First-principles data

GeSbS (space group Pnna), holes by r²SCAN+SOC → S at carrier concentration 1e+18 cm⁻³ and T = 300 K 630 uV/K, S at carrier concentration 1e+19 cm⁻³ and T = 300 K 434 uV/K, S at carrier concentration 1e+20 cm⁻³ and T = 300 K 252 uV/K, S at carrier concentration 1e+21 cm⁻³ and T = 300 K 109 uV/K
BaCoO2 (space group P3121) by r²SCAN+U and HSE06 → maximum longitudinal piezoelectric modulus e 0.55 C m⁻², maximum longitudinal piezoelectric coefficient d$_{33}$* 9.8 pC/N, highest shear-mode piezoelectric charge coefficient 19.8 pC/N, magnitude of the hydrostatic piezoelectric coefficient d$_h$ 0.0 pC/N, maximum longitudinal g coefficient 82.0 mV m/N, square of the maximum thickness-mode electromechanical coupling factor 2.1 %
orthorhombic BaNiF$_5$ (space group P2$_1$2$_1$2$_1$) by HSE06 hybrid DFT → ε$_{inf}$ 2.67, refractive index n 1.63, double refraction 0.035, R (below E$_g$) 0.058, α$_{el}$ 8.08 Å³ per formula unit
orthorhombic BiCd$_2$O$_2$(AsO$_4$) (space group Cmc2$_1$) by r2SCAN meta-GGA → static dielectric constant κ 14.9
ullmannite-type IrSbSe (space group P2$_1$3) by r2SCAN meta-GGA → static dielectric constant κ 20.4
orthorhombic ordered W$_{0.5}$Mo$_{0.5}$O$_2$ (space group Cmmm), at 600 K by r²SCAN+U → Λ$_{median}$ of heat-carrying phonons 28 nm, median group velocity of heat-carrying phonons 3.6 km s⁻¹, median phonon lifetime (heat-carrying modes) 7.5 ps
NaPrTe2 (space group Fd-3m) by r²SCAN+rVV10 → per-axis rms displacement of Na atoms from equilibrium at 0 K 0.078 Å, per-axis rms displacement of Pr atoms from equilibrium at 0 K 0.040 Å, per-axis rms displacement of Te atoms from equilibrium at 0 K 0.041 Å
trigonal NiGa$_2$S$_4$ (space group P$\bar{3}$m1), at 600 K by r²SCAN+rVV10 → a-axis lattice thermal conductivity of a single 100 nm grain 7.6 W/m·K, lattice contribution to the thermal conductivity along b within one grain of size 100 nm 7.6 W/m·K, lattice thermal conductivity κ$_L$ of an individual 100 nm crystallite along the c axis 0.61 W/m·K
monoclinic MgTiSiO$_5$ (space group Cc), at 300 K by r2SCAN meta-GGA → Λ$_{median}$ of heat-carrying phonons 15 nm, median group velocity of heat-carrying phonons 3.8 km s⁻¹, median phonon lifetime (heat-carrying modes) 3.2 ps
orthorhombic Ba$_2$ScGaO$_5$ (space group Imma), at 300 K by r2SCAN meta-GGA → phonon thermal conductivity along the a axis 3.9 W/m·K, b-axis lattice thermal conductivity 2.4 W/m·K, c-axis phonon thermal conductivity k$_{ph}$ 3.2 W/m·K
triclinic GaPSe$_3$S (space group P1), at 600 K by r²SCAN+rVV10 → phonon frequency below which 50% of the heat is carried 38 cm^-1, phonon frequency below which 90% of the heat is carried 83 cm^-1
tetragonal La$_2$SeSF$_2$ (space group P4mm) by r2SCAN meta-GGA → avg. on-site spring constant k of La 135 N/m, avg. on-site spring constant k of Se 110 N/m, avg. on-site spring constant k of S 86 N/m, avg. on-site spring constant k of F 68 N/m